First-principles data

SnCuO<sub>2</sub> (space group P4mm)
functional: PBE+D3(BJ)
V/N: 15.6 Å³/atom